Simulation summary

cubic Ag in #225, interstitial F diffusion, exposed to F<sub>2</sub> at 1 bar, extrapolated from infinite dilution, ignoring compound formation by r2SCAN+rVV10 + harmonic transition-state theory on rescaled r2SCAN geometries and vibrations (remark: not checked against measurements; beyond the dilute limit, so only a formal value) -> log₁₀[Φ/(atoms m⁻¹ s⁻¹)] at 100 °C 30.4, log₁₀[Φ/(atoms m⁻¹ s⁻¹)] at 400 °C 25.0, log₁₀[Φ/(atoms m⁻¹ s⁻¹)] at 800 °C 22.6
cubic Mo in #229, interstitial S diffusion, exposed to S<sub>2</sub> at 1 bar, extrapolated from infinite dilution, ignoring compound formation by r2SCAN + harmonic transition-state theory (remark: not checked against measurements; the barrier differs much at the rougher settings that chose the path) -> log₁₀[Φ/(atoms m⁻¹ s⁻¹)] at 100 °C -32.7, log₁₀[Φ/(atoms m⁻¹ s⁻¹)] at 400 °C -10.7, log₁₀[Φ/(atoms m⁻¹ s⁻¹)] at 800 °C -0.5
cubic Al1 Ni1 in #221, interstitial Br diffusion, exposed to Br<sub>2</sub> at 1 bar, extrapolated from infinite dilution, ignoring compound formation by PBEsol + harmonic transition-state theory on rescaled r2SCAN geometries and vibrations (remark: not checked against measurements; the small cell strains the interstitial, raising its energy; the small cell strains the saddle, raising its energy) -> log₁₀[Φ/(atoms m⁻¹ s⁻¹)] at 100 °C -82.5, log₁₀[Φ/(atoms m⁻¹ s⁻¹)] at 400 °C -37.9, log₁₀[Φ/(atoms m⁻¹ s⁻¹)] at 800 °C -17.2
cubic Cu in #225, interstitial P diffusion, PH<sub>3</sub> and H<sub>2</sub> partial pressures of 1 bar each, dilute-solution approximation, compound formation neglected by r2SCAN+rVV10 + harmonic transition-state theory on rescaled r2SCAN geometries and vibrations (remark: not checked against measurements) -> log₁₀[Φ/(atoms m⁻¹ s⁻¹)] at 100 °C -16.4, log₁₀[Φ/(atoms m⁻¹ s⁻¹)] at 400 °C 1.4, log₁₀[Φ/(atoms m⁻¹ s⁻¹)] at 800 °C 9.9
TiN in Fm-3m, Cl migration by the interstitial mechanism, at rest Cl takes a site of N and pushes that atom out, under 1 bar of Cl2, as if the solution stayed dilute and no compound formed by RPBE + harmonic transition-state theory on rescaled r2SCAN geometries and vibrations (remark: not checked against measurements; the small cell strains the interstitial, raising its energy; the small cell strains the saddle, raising its energy) -> log₁₀[Φ/(atoms m⁻¹ s⁻¹)] at 100 °C -128.8, log₁₀[Φ/(atoms m⁻¹ s⁻¹)] at 400 °C -63.6, log₁₀[Φ/(atoms m⁻¹ s⁻¹)] at 800 °C -33.4